DFT results

Formula; Space group; Case; Method; Result
Hf3S3Se2Te; -; point defect V_Hf^{0} (next to 5 S and 1 Se) in a sheet, cell size N_atoms = 27; HSE06; "height between the outermost atoms 3.643 Å; mean outward shift of the defect site's first shell of neighbours 0.311 Å; largest shift of a host atom 1.074 Å"
CuAlTe2; -; point defect V_Al^{0} in a sheet, cell size N_atoms = 36; r2SCAN; "height between the outermost atoms 3.433 Å; mean outward shift of the defect site's first shell of neighbours -0.054 Å; largest shift of a host atom 0.254 Å"
Y2OBr2; -; neutral Br vacancy (4-fold site) in a sheet, 20-atom cell; r2SCAN; "height between the outermost atoms 6.768 Å; mean outward shift of the defect site's first shell of neighbours 0.024 Å; largest shift of a host atom 0.122 Å"
Ga6Se5S; -; point defect V_Se^{0} (site 4 of 5) in a sheet, cell size N_atoms = 36; r2SCAN; "height between the outermost atoms 5.016 Å; mean outward shift of the defect site's first shell of neighbours -0.261 Å; largest shift of a host atom 0.340 Å"
rhombohedral ZrSHCl; R3m; nanosheet, layer count 2; HSE06+D3; "height between the outermost atoms 10.01 Å; mean spacing of the layers 6.634 Å"
YFBr2; -; point defect V_F^{0} in a sheet, cell size N_atoms = 36; HSE06; "height between the outermost atoms 3.838 Å; mean outward shift of the defect site's first shell of neighbours -0.035 Å; largest shift of a host atom 0.063 Å"
rhombohedral ZrTeHI; R3m; nanosheet, 1L nanosheet; r2SCAN+D3(BJ); "height between the outermost atoms 4.029 Å; lattice constant a 3.768 Å"
MgSn4ZnO6; -; point defect Mg_Sn^{0} (site 3 of 4) in a sheet, cell size N_atoms = 36; HSE06; "height between the outermost atoms 2.570 Å; mean outward shift of the defect site's first shell of neighbours 0.118 Å; largest shift of a host atom 0.200 Å"
Mo3S2Se4; -; point defect As_S (site 2 of 2) in a sheet, 16.7% As doping; r2SCAN; "height between the outermost atoms 3.373 Å; mean distance from the doped site to its 3 nearest neighbours 2.508 Å; change in area per atom 1.316 %"
Hf3PtS8; -; point defect V_S^{0} (site 4 of 4) in a sheet, cell size N_atoms = 36; r2SCAN; "height between the outermost atoms 3.317 Å; mean outward shift of the defect site's first shell of neighbours 0.106 Å; largest shift of a host atom 0.447 Å"
InSiS3; -; point defect Si_In^{0} in a sheet, cell size N_atoms = 30; r2SCAN; "height between the outermost atoms 8.706 Å; mean outward shift of the defect site's first shell of neighbours -0.151 Å; largest shift of a host atom 0.461 Å"
Na2PdCl6; -; point defect V_Na^{0} in a sheet, cell size N_atoms = 36; r2SCAN; "height between the outermost atoms 2.806 Å; mean outward shift of the defect site's first shell of neighbours -0.041 Å; largest shift of a host atom 0.206 Å"
Hf2TiSe4Te2; -; point defect V_Hf^{0} (next to 3 Se and 3 Te) in a sheet, cell size N_atoms = 27; r2SCAN; "height between the outermost atoms 3.643 Å; mean outward shift of the defect site's first shell of neighbours 0.172 Å; largest shift of a host atom 0.695 Å"
Nb3Se2; -; point defect V_Nb^{0} (10-fold site) in a sheet, cell size N_atoms = 45; r2SCAN; "height between the outermost atoms 5.576 Å; mean outward shift of the defect site's first shell of neighbours -0.056 Å; largest shift of a host atom 0.240 Å"
Ga2TeSe; -; point defect Ga_Te^{0} in a sheet, cell size N_atoms = 32; HSE06; "height between the outermost atoms 5.172 Å; mean outward shift of the defect site's first shell of neighbours 0.086 Å; largest shift of a host atom 0.170 Å"
MoO2Cl2; -; point defect N_O (site 2 of 2) in a sheet, 12.5% N doping; r2SCAN; "height between the outermost atoms 4.537 Å; mean distance from the doped site to its nearest neighbour 1.774 Å; change in area per atom -0.012 %"